[r²SCAN] θ-CuAl2 (112)[1-10] symmetric tilt grain boundary with Sn replacing Cu, 1.21 solute atoms per nm² (remark: not checked against measurements; may include another fault beside the boundary; a lower structure may exist): lowest segregation energy relative to the same kind of site in bulk CuAl2 (negative if bound) = -0.45 eV